Crystal, Case, Method, Remark, "Intrinsic coercive field for forward switching, from the steepest slope of the energy path [MV/cm]", "Homogeneous-switching coercive field from the path's steepest slope, backward [MV/cm]"
"polar orthorhombic (Pca21) Hf0.5Zr0.5O2 with Y on 6.25% of the cation sites, Ti on 3.12% of the cation sites and compensating vacancies on 1.56% of the O sites", "stress-free, one quasi-random Zr15Hf14Y2TiO63 cell, uniform polarization reversal with the polar and spacer layers swapping roles", r2SCAN+rVV10, this method missed its lab check; real films switch at far lower fields, 9.4, 8.2
Hf0.5Zr0.5O2 (polar orthorhombic Pca2₁) doped with Ca on 3.12% of the cation sublattice and charge-balanced by vacancies on 1.56% of O sites, "(111) thin film, in-plane biaxial strain +1%, one Zr16Hf15CaO63 quasirandom supercell, homogeneous ferroelectric switching along the Pbcm path in which O²⁻ penetrates the cation planes", DFT-PBEsol, the same calculation in r2SCAN+rVV10 missed its lab check; real films switch at far lower fields, 18.5, 17.1
Hf0.5Zr0.5O2 (polar orthorhombic Pca2₁) doped with In on 12.5% of the cation sublattice and charge-balanced by vacancies on 3.12% of O sites, "fully relaxed at zero stress, one Hf14Zr14In4O62 special quasirandom structure, uniform switching path that exchanges the polar and spacer layers", DFT-r2SCAN, the same calculation in r2SCAN+rVV10 missed its lab check; real films switch at far lower fields, 6.7, 4.5
polar orthorhombic (Pca21) ZrO2 with Ti on 18.8% of the cation sites, "zero stress, one Zr26Ti6O64 SQS supercell, coherent switching path through the t-phase", DFT (LDA), the same calculation in r2SCAN+rVV10 missed its lab check; real films switch at far lower fields, 9.6, 8.8
wz-GaN with a cation-site Y concentration of 33.3%, "(0001) thin film, in-plane biaxial strain -1%, one Ga32Y16N48 quasirandom supercell, homogeneous ferroelectric switching along the path through the planar h-BN-like configuration", DFT-r2SCAN, the same calculation in r2SCAN+rVV10 missed its lab check; real films switch at far lower fields, 30.8, 31.4
ZrO2 (polar orthorhombic Pca2₁) doped with Sc on 6.25% of the cation sublattice and charge-balanced by vacancies on 1.56% of O sites, "(001) thin film, in-plane biaxial strain -3%, one Zr30Sc2O63 quasirandom supercell, homogeneous ferroelectric switching along the Pbcm path in which O²⁻ penetrates the cation planes", r2SCAN+rVV10, this method missed its lab check; real films switch at far lower fields, 15.9, 16.4
wurtzite AlN with B on 8.33% of the cation sites, "(0001) film at 0% biaxial strain, one quasi-random Al44B4N48 cell, uniform polarization reversal through the layered hexagonal structure", DFT-PBEsol, the same calculation in r2SCAN+rVV10 missed its lab check; real films switch at far lower fields, 33.9, 34.2
polar o-ZrO2 co-doped on the cation sublattice with Lu (3.12%) and Nb (3.12%), "zero stress, one Zr30LuNbO64 SQS supercell, coherent switching path through the t-phase", DFT-PBEsol, the same calculation in r2SCAN+rVV10 missed its lab check; real films switch at far lower fields, 10.4, 10.4